DFT results

We ran DFT-PBE on Cs5GdSe4 [P-4m2] and found that its formation energy per atom is -1.29 eV per atom. When CsMgAlF6 [Imma] is calculated with DFT (r2SCAN), the mean atomic volume is 14.1 Å3/atom.